W2MoReS8 in Imm2, Bi substituting for W, 1 in 4 | r2SCAN+rVV10 | energy of substitution 6.04 eV
MoAs<sub>2</sub> in C2/m, (110) facet, 9.1 Å thick layer | r2SCAN+SOC (remark: doubtful: it includes the strain energy of another functional's geometry) | specific surface energy 1.12 J/m2
Pd3Se2 in R32, (0001) surface, 13.0 Å film | r²SCAN (remark: doubtful: it includes the strain energy of another functional's geometry) | specific surface energy 1.03 J/m2
Cd<sub>2</sub>GeAs<sub>4</sub> in Pnma, Cu<sub>Ge</sub>, site fraction 1/4 | r2SCAN+rVV10 (remark: doubtful) | energy of substitution 1.62 eV
HfPtNiZn in I-4m2, (100) surface, 9.9 Å film | PET-OMat-S (machine-learned potential) | specific surface energy 1.69 J/m2
Pt<sub>2</sub>Al<sub>3</sub> in P-3m1, Bi<sub>Pt</sub>, site fraction 1/12 | GGA-PBEsol | N(E) within ~0.4 eV of E<sub>F</sub> 0.245 states/eV per atom
Mg9La17Y in I4mm | HISS | N(E) within ~0.4 eV of E<sub>F</sub> 0.937 states/eV per atom
ScAsS in P4/nmm, neutral S<sub>As</sub>, 48-atom cell, chemical potentials of the pure elements | SOGGA11 (remark: doubtful: it includes the strain energy of another functional's geometry) | E<sub>form</sub> 0.36 eV
Cu<sub>3</sub>Zn in P6<sub>3</sub>/mmc, (0001) facet, 8.4 Å thick layer | BEEF-vdW | WF 4.97 eV
Mg3Pt4Zn in C2/m, In substituting for Mg (next to 8 Pt and 4 Zn), 1 in 12 | HSE (remark: doubtful) | N(E) within ~0.4 eV of E<sub>F</sub> 0.201 states/eV per atom
Ag4Cu in C2/c, (001) surface, 9.2 Å film | LDA (remark: doubtful: it includes the strain energy of another functional's geometry) | specific surface energy 1.38 J/m2
Ga4AlAs2Sb3 in Cm, neutral Ga vacancy (next to 2 As and 2 Sb), 30-atom cell, from the pure elements | LDA (remark: doubtful: it includes the strain energy of another functional's geometry) | E<sub>form</sub> 2.74 eV